| compound | symmetry | system | theory | remark | result |
|---|---|---|---|---|---|
| magnesium oxide (MgO) | Fm-3m | lithium-on-magnesium substitution paired with a lithium-on-magnesium substitution, charge -1, spin 1/2, about C2v symmetry, nucleus: Li with 5 O at 2.02 to 2.19 Å, part of the defect, 2.33 Å from the atom with the most spin, mean of 2 alike | DD-PBE0 on HSE06 geometries | HSE06, which gave the structure, may spread the hole too far | isotropic HFCC of ⁷Li -3.19 MHz; anisotropic ⁷Li hyperfine constant b (A∥ = a + 2b) 2.08 MHz; ⁷Li quadrupolar coupling constant CQ -0.07 MHz; local spin population from Voronoi analysis 0.000 electrons |
| monoclinic HfO2 | P21/c | Si on Hf's site next to interstitial Li, charge 0, spin 1/2, about C1 symmetry, nucleus: Li with 5 O at 1.90 to 2.21 Å, 1 Si at 2.36 Å and 4 Hf at 2.63 to 2.80 Å, part of the defect, 2.36 Å from the atom with the most spin | DD-PBE0 on HSE06 geometries | this charge is never the stable one | isotropic HFCC of ⁷Li 28.4 MHz; anisotropic ⁷Li hyperfine constant b (A∥ = a + 2b) 5.46 MHz; ⁷Li quadrupolar coupling constant CQ -0.10 MHz; local spin population from Voronoi analysis 0.119 electrons |
| wurtzite GaN | P63mc | Li on Ga's site next to a vacancy of N, charge 0, spin 1/2, about Cs symmetry, nucleus: Li with 3 N at 1.95 to 1.96 Å, part of the defect, 3.51 Å from the atom with the most spin | HSE | this charge is never the stable one | isotropic HFCC of ⁷Li -1.06 MHz; anisotropic ⁷Li hyperfine constant b (A∥ = a + 2b) 1.19 MHz; ⁷Li quadrupolar coupling constant CQ -0.43 MHz; asymmetry of the EFG tensor 0.01; local spin population from Voronoi analysis 0.057 electrons; Np↑ − Np↓ in the atom's PAW sphere 0.001 electrons |
| B4 zinc oxide | - | sulfur-on-oxygen substitution paired with a lithium-on-zinc substitution, charge 0, spin 1/2, about Cs symmetry, nucleus: Li with 3 O at 1.87 to 1.88 Å and 1 S at 2.43 Å, part of the defect, 2.43 Å from the atom with the most spin | DD-PBE0 on HSE06 geometries | this charge is never the stable one | isotropic HFCC of ⁷Li -4.62 MHz; anisotropic ⁷Li hyperfine constant b (A∥ = a + 2b) 2.01 MHz; ⁷Li quadrupolar coupling constant CQ -0.39 MHz; local spin population from Voronoi analysis 0.028 electrons |
| alpha-quartz SiO2 | P3221 | Hf on Si's site next to interstitial Li, charge 0, spin 1/2, about C2 symmetry, nucleus: Li with 4 O at 1.82 to 1.98 Å and 1 Si at 2.57 Å, part of the defect, 2.9 Å from the atom with the most spin | DD-PBE0 on HSE06 geometries | this charge is never the stable one | isotropic HFCC of ⁷Li 8.63 MHz; anisotropic ⁷Li hyperfine constant b (A∥ = a + 2b) 0.73 MHz; ⁷Li quadrupolar coupling constant CQ -0.14 MHz; local spin population from Voronoi analysis 0.006 electrons |
| wurtzite aluminum nitride | P6_3mc | sulfur-on-nitrogen substitution paired with a lithium-on-aluminum substitution, charge 0, spin 1/2, about Cs symmetry, nucleus: Li with 3 N at 1.88 to 2.21 Å and 1 S at 2.17 Å, part of the defect, 2.21 Å from the atom with the most spin | HSE | - | isotropic HFCC of ⁷Li -2.85 MHz; anisotropic ⁷Li hyperfine constant b (A∥ = a + 2b) 3.35 MHz; ⁷Li quadrupolar coupling constant CQ 0.44 MHz; asymmetry of the EFG tensor 0.51; local spin population from Voronoi analysis 0.030 electrons; Np↑ − Np↓ in the atom's PAW sphere 0.003 electrons |